Computed values

[r2SCAN0] monoclinic Ba₄SnGeP₄ (space group P2₁): calculated bandgap = 1.55 eV
[HSE06 hybrid DFT] Ge2Si (space group Cmc21), (110) surface, 11.8 Å film, hydrogen-capped: slab thickness between the outermost non-H nuclei = 9.774 angstrom, shortest distance between non-H atoms = 2.385 angstrom